First-principles data

ZnGaAlTe2Se2 [P1], electrons; r2SCAN+SOC; highest power factor over relaxation time (with a coefficient of at least 100 microvolt per K, 300 K) 3.3 ×10¹⁰ W/(m K² s); highest power factor over relaxation time (with a coefficient of at least 100 microvolt per K, 600 K) 21 ×10¹⁰ W/(m K² s)
ordered In0.5Ga0.5N [I-42d], holes; r2SCAN+SOC (remark: The undoped crystal's own electrons and holes change the coefficient by 10 μV/K or more up to 10¹⁹ per cm³ at 900 K, and the second set's often at heavier doping and lower temperature too. Those values hang on the gap, and on giving electrons and holes the same relaxation time. r2SCAN usually makes a gap too narrow. HSE06 gives these bands a gap of 1.50 eV); highest power factor over relaxation time (300 K) 20 ×10¹⁰ W/(m K² s); highest power factor over relaxation time (600 K) 54 ×10¹⁰ W/(m K² s); highest power factor over relaxation time (900 K) 90 ×10¹⁰ W/(m K² s)
Y4C3 [I-43d], holes; r2SCAN+SOC (remark: The undoped crystal's own electrons and holes change the coefficient by 10 μV/K or more up to 10¹⁸ per cm³ at 900 K, and the second set's often at heavier doping and lower temperature too. Those values hang on the gap, and on giving electrons and holes the same relaxation time. r2SCAN usually makes a gap too narrow. HSE06 gives these bands a gap of 1.13 eV); highest power factor over relaxation time (300 K) 7.4 ×10¹⁰ W/(m K² s); highest power factor over relaxation time (600 K) 19 ×10¹⁰ W/(m K² s); highest power factor over relaxation time (900 K) 31 ×10¹⁰ W/(m K² s)
monoclinic NaSbS2, electrons; r2SCAN+SOC; highest power factor over relaxation time (300 K) 22 ×10¹⁰ W/(m K² s); highest power factor over relaxation time (600 K) 58 ×10¹⁰ W/(m K² s); highest power factor over relaxation time (900 K) 92 ×10¹⁰ W/(m K² s)